Simulation summary

Task: estimate the DFT-PBEsol result for the point defect As(i) in c-BN (in the q = -1 charge state) (remark: from a small supercell, whose images affect the defect strongly).
Answer: on-site force constant of As (softest direction) 36.9 eV/Å², on-site force constant of As (intermediate direction) 47.6 eV/Å² and on-site force constant of As (stiffest direction) 50.4 eV/Å²

Q: What does DFT-r2SCAN give for the point defect As(O) in MgO [Fm-3m, no. 225] (charge-neutral, 1 unpaired spin)?
A: The on-site force constant of As (softest direction) is 19.1 eV/Å², the on-site force constant of As (intermediate direction) is 23.2 eV/Å² and the on-site force constant of As (stiffest direction) is 23.2 eV/Å².

Q: What does DFT-HSE06 give for As on Ga's site in α-Ga2O3 [R-3c] (neutral)?
A: The on-site force constant of As (softest direction) is 14.2 eV/Å², the on-site force constant of As (intermediate direction) is 15.4 eV/Å² and the on-site force constant of As (stiffest direction) is 15.6 eV/Å².

Task: estimate the DFT-HSE06 result for the point defect As(Si) in β-Si3N4 (charge state -1, As relaxed off-center, resembling an interstitial–vacancy pair) (remark: its small supercell probably lowers the symmetry).
Answer: on-site force constant of As (softest direction) 17.9 eV/Å², on-site force constant of As (intermediate direction) 21.7 eV/Å² and on-site force constant of As (stiffest direction) 31.1 eV/Å²

Q: What does DFT-r2SCAN give for the point defect As(i) in zinc-blende BP [F-43m, no. 216] (in the q = -1 charge state)?
A: The on-site force constant of As (softest direction) is 8.8 eV/Å², the on-site force constant of As (intermediate direction) is 25.6 eV/Å² and the on-site force constant of As (stiffest direction) is 35.5 eV/Å².